Computed values

r²SCAN+rVV10 gives monoclinic silver technetium chloride (Ag$_3$TcCl$_7$) (space group No. 8) an electron density-of-states effective mass of 4.8 mₑ, an electron effective density of states (Nc) at room temperature of 2.7e+20 cm⁻³, a spacing of the two lowest conduction bands in the spin channel of the CBM of 0.04 eV, a hole effective mass of 3.1 mₑ, a hole DOS effective mass of 2.9 mₑ and a valence-band effective DOS at room temperature of 1.3e+20 cm⁻³. DFT-r2SCAN gives orthorhombic calcium nickel phosphide (Ca$_3$NiP$_4$) (space group No. 71) a B$_0$ of 70 GPa.